Computed values

1. HF-induced splitting of Si(OH)$_{2}$F-OSi(OH)$_{3}$ (SiO$_{2}$ model cluster) at its Si–O bond under aqueous conditions, 2 additional explicit water molecules, 1 M etchant, associative mechanism: r2SCAN-D4/SMD//B3LYP-D4 (remark: this method missed its lab check) Gibbs free energy of the product complex relative to the separated reactants at 25 °C 5.0 kJ mol⁻¹
2. Si–Si bond rupture in aqueous medium with OH⁻ as the etching species (silicon represented by the cluster SiH$_{2}$(SiH$_{3}$)–SiH$_{3}$), 6 additional explicit water molecules, 1 M etchant, associative mechanism: r2SCAN-D4/SMD//B3LYP-D4 (remark: this method missed its lab check) Gibbs free energy of the product complex relative to the separated reactants at 25 °C -63.4 kJ mol⁻¹
3. ZrO$_{2}$ etching by aqueous HF$_{2}$⁻ plus NH$_{4}$⁺ (cluster Zr(OH)$_{3}$-OZr(OH)$_{3}$, Zr-O bond broken), with 3 extra waters treated explicitly, 1 mol L⁻¹ preassembled etchant, metal first coordinates the incoming group: PBE0-D3(BJ)/SMD//B3LYP-D4 (remark: this method missed its lab check; includes the metal's uptake of water; the metal may hold too few waters; forms with a further bridge, which can be much lower, were left out) Gibbs free energy of the product complex relative to the separated reactants at 25 °C -101.8 kJ mol⁻¹
4. wet-etch step in which the Ge-O bond of the SiGe oxide model Ge(OH)$_{3}$-OSiH$_{3}$ is acid-hydrolyzed with aqueous H$_{3}$O⁺, 4 additional explicit water molecules, 1 M etchant, associative mechanism: r2SCAN-D4/SMD//B3LYP-D4 (remark: this method missed its lab check; probably too high, as the hydronium must stay beside the bond) Gibbs free energy of the product complex relative to the separated reactants at 25 °C 27.5 kJ mol⁻¹
5. HF$_{2}$⁻-mediated Ga–O bond scission in the Ga$_{2}$O$_{3}$ model cluster Ga(OH)$_{2}$(H$_{2}$O)-OGa(OH)$_{2}$(H$_{2}$O) in water, microsolvated by 3 extra waters, 1 mol/L etchant, metal binds the entering ligand first: ωB97M-V/C-PCM//B3LYP-D4 (remark: this method missed its lab check; includes the metal's uptake of water; the metal may hold too few waters; forms with a further bridge, which can be much lower, were left out) Gibbs free energy of the product complex relative to the separated reactants at 25 °C -37.2 kJ mol⁻¹
6. the aqueous cleavage of the Ge-O bond of Ge(OH)3-OGe(OH)3 (a cluster model of GeO2) by acid hydrolysis with H3O⁺, 4 further explicit waters, etchant at 1 mol/L, associative path: LC-ωPBE-D3(BJ)/SMD//B3LYP-D4 (remark: this method missed its lab check; probably too high, as the hydronium must stay beside the bond) Gibbs free energy of the product complex relative to the separated reactants at 25 °C 34.2 kJ mol⁻¹
7. Si–N bond cleavage by HF$_{2}$⁻ at SiF$_{2}$-NH in the SiF$_{2}$NH(SiH$_{2}$NH) ring (silicon nitride cluster model) in aqueous solution, 3 additional explicit water molecules, 1 M etchant, associative mechanism: ωB97M-V/C-PCM//B3LYP-D4 (remark: this method missed its lab check) Gibbs free energy of the product complex relative to the separated reactants at 25 °C -153.6 kJ mol⁻¹
8. the aqueous cleavage of the B-O bond of B(OH)2-OSi(OH)3 (a cluster model of borosilicate glass) by HCl, 3 further explicit waters, etchant at 1 mol/L, its parts already together, associative path: LC-ωPBE-D3(BJ)/SMD//B3LYP-D4 (remark: this method missed its lab check) Gibbs free energy of the product complex relative to the separated reactants at 25 °C 52.8 kJ mol⁻¹
9. Si–P rupture in SiF$_{3}$–PH$_{2}$ by HF$_{2}$⁻ in aqueous medium (cluster model, Si:P), 3 additional explicit water molecules, 1 M etchant, associative mechanism: ωB97M-V/C-PCM//B3LYP-D4 (remark: this method missed its lab check) Gibbs free energy of the product complex relative to the separated reactants at 25 °C -126.8 kJ mol⁻¹
10. the aqueous cleavage of the Ta-O bond of TaO(OH)2-OTaO(OH)2 (a cluster model of Ta2O5) by H3PO4, 2 further explicit waters, etchant at 1 mol/L, a path on which the metal first binds the new group: r2SCAN-D4/SMD//B3LYP-D4 (remark: this method missed its lab check; includes the metal's uptake of water; the metal may hold too few waters; forms with a further bridge, which can be much lower, were left out) Gibbs free energy of the product complex relative to the separated reactants at 25 °C -65.8 kJ mol⁻¹
11. Si-N bond breaking by acid hydrolysis (H$_{3}$O⁺, aqueous) in the SiF$_{3}$-NHSi(CH$_{3}$)$_{3}$ cluster model of SiCN, 3 additional explicit water molecules, 1 M etchant, associative mechanism: PBE0-D3(BJ)/SMD//B3LYP-D4 (remark: this method missed its lab check; probably too high, as the hydronium must stay beside the bond) Gibbs free energy of the product complex relative to the separated reactants at 25 °C -40.7 kJ mol⁻¹
12. H$_{3}$O⁺-promoted hydrolysis of the Si–O bond in the Al silicate model cluster Si(OH)$_{3}$-OAl(OH)$_{2}$(H$_{2}$O) in water, 3 additional explicit water molecules, 1 M etchant, associative mechanism: ωB97M-V/SMD//B3LYP-D4 (remark: this method missed its lab check; includes the metal's uptake of water; the metal may hold too few waters; forms with a further bridge, which can be much lower, were left out) Gibbs free energy of the product complex relative to the separated reactants at 25 °C 0.5 kJ mol⁻¹
13. Si–Si bond rupture in aqueous medium with NH$_{2}$O⁻ as the etching species (silicon represented by the cluster SiH(SiH$_{3}$)(OH)–SiH$_{3}$), 3 additional explicit water molecules, 1 M etchant, associative mechanism: DLPNO-CCSD(T)/CBS//B3LYP-D4 plus ωB97M-V/SMD solvation (remark: this method missed its lab check) Gibbs free energy of the product complex relative to the separated reactants at 25 °C -105.3 kJ mol⁻¹
14. aqueous cleavage of the Ge-Ge bond of Ge(OGeH$_{3}$)$_{2}$(GeH$_{3}$)-GeH$_{3}$ (a cluster model of germanium under its native oxide) by OH⁻, 3 additional explicit water molecules, 1 M etchant, associative mechanism: PBE0-D3(BJ)/SMD//B3LYP-D4 (remark: this method missed its lab check) Gibbs free energy of the product complex relative to the separated reactants at 25 °C 12.2 kJ mol⁻¹
15. H$_{3}$PO$_{4}$-induced Zr–O bond scission in ZrF$_{3}$-OSi(OH)$_{3}$ (a cluster representing zirconium silicate) in water, microsolvated by 3 extra waters, 1 mol/L etchant, metal binds the entering ligand first: ωB97M-V/C-PCM//B3LYP-D4 (remark: this method missed its lab check; includes the metal's uptake of water; the metal may hold too few waters; forms with a further bridge, which can be much lower, were left out) Gibbs free energy of the product complex relative to the separated reactants at 25 °C -118.1 kJ mol⁻¹
16. Si–N bond-breaking reaction between H$_{3}$PO$_{4}$ and Si(NH$_{2}$)$_{2}$-NH in the Si3N4 model ring Si(NH$_{2}$)$_{2}$NH(SiH$_{2}$NH)$_{3}$ under aqueous conditions, 3 additional explicit water molecules, 1 M etchant, associative mechanism: ωB97M-V/SMD//B3LYP-D4 (remark: this method missed its lab check) Gibbs free energy of the product complex relative to the separated reactants at 25 °C -92.6 kJ mol⁻¹
17. Si-C scission in Si(OH)F$_{2}$-CH$_{2}$SiH$_{3}$ by 2HF in water (SiC or SiCO cluster model), extra explicit H2O: 3, etchant: 1 mol/L, preassociated, mechanism: associative: PBE0-D3(BJ)/SMD//B3LYP-D4 (remark: this method missed its lab check) Gibbs free energy of the product complex relative to the separated reactants at 25 °C -76.6 kJ mol⁻¹
18. Hf–O bond cleavage in the hafnium silicate cluster model Hf(OSiH$_{3}$)$_{2}$(OH)–OSiH$_{3}$ by aqueous H$_{2}$O$_{2}$ with the reagent's O–O bond left intact, microsolvated by 3 extra waters, 1 mol/L etchant, metal binds the entering ligand first: LC-ωPBE-D3(BJ)/SMD//B3LYP-D4 (remark: this method missed its lab check; includes the metal's uptake of water; the metal may hold too few waters; forms with a further bridge, which can be much lower, were left out) Gibbs free energy of the product complex relative to the separated reactants at 25 °C -19.1 kJ mol⁻¹
19. HF-induced splitting of VO(OH)$_{2}$-OVO(OH)$_{2}$ (V$_{2}$O$_{5}$ model cluster) at its V–O bond under aqueous conditions, microsolvated by 3 extra waters, 1 mol/L etchant, metal binds the entering ligand first: r2SCAN-D4/SMD//B3LYP-D4 (remark: this method missed its lab check; includes the metal's uptake of water; the metal may hold too few waters; forms with a further bridge, which can be much lower, were left out) Gibbs free energy of the product complex relative to the separated reactants at 25 °C 39.2 kJ mol⁻¹